Computed values

[r²SCAN] HgAu2S2 (C2/m): r2SCAN-calculated ε_inf = 7.27
[r²SCAN] CaAl2Si2 (P-3m1): crystal density = 2.37 g cm⁻³, decomposition energy ΔEd (compound minus competing phases) = -69 meV per atom, cohesive energy (E_coh) = 4.08 eV/atom, electronic density of states at the Fermi level N(EF) = 0.09 per eV per atom